Compound  Symmetry  System  Functional  Remark  Substitution energy E_sub [eV]
PdTa2S3Se3  -  P substituting for Se (site 1 of 3) in a sheet, 1 in 9  DFT (r2SCAN)  -  1.34
platinum ditelluride  -  vanadium dopant on a Pt site in a sheet, 1 in 12  SevenNet-l3i5 (machine-learned potential)  -  0.63
B2 MnZn  Pm-3m, cubic  Cd dopant on a Zn site, 1 in 16  DFT-PBE  -  0.74
In2BAs3  P3m1, trigonal  Sn dopant on a B site, under +3% of biaxial strain in the (0001) plane (on the ordered crystal's own axes), 1 in 4  DFT-PBE  doubtful: the cells may differ in a second way, such as a distortion that only some of them made, so their differences needn't come from the stated change  -2.70
IrCo3Si4  R3, rhombohedral  Au dopant on an Ir site, 1 in 4  r²SCAN+rVV10  -  2.98
ZrOS  P213  N substituting for O, 1 in 8  DFT-PBE  doubtful: it includes the strain energy of another functional's geometry  4.73
CoAl3  P4/mmm, tetragonal  Au dopant on a Co site, 1 in 8  r²SCAN+rVV10  -  0.85
ordered Si0.5Ge0.25Sn0.25  P3m1, trigonal  P dopant on a Ge site, 1 in 9  DFT-PBEsol  -  -0.12